Calculated properties

Task: estimate the r²SCAN result for Pt₁₂Zn₃Ga in P4/mmm.
Answer: states at Fermi level with spin-orbit coupling 0.89 per eV per atom